Formula & Case & Functional & Remark & Co-adsorption energy of both molecules before reaction (negative if bound) [eV] & Reaction energy (from the separated reactants to the separated products) [eV] & Reaction energy (from the separated reactants to the adsorbed products, before desorption) [eV] & Desorption energy of both gaseous products [eV] \\
\hline
(101) surface of α-cristobalite SiO$_{2}$ with a single-silanol density of 4.9 nm⁻² & etch step (*NH)SiF(CH3)2 + HF(g) + H2O(g) → *NH2 + H2O(g) + SiF2(CH3)2(g) (HF breaking the last Si-N back bond, with H2O as the proton's relay), supercell cross-section 1.63 nm² & r2SCAN+rVV10 & not checked against measurements & -1.41 & -0.59 & -1.56 & 0.96 \\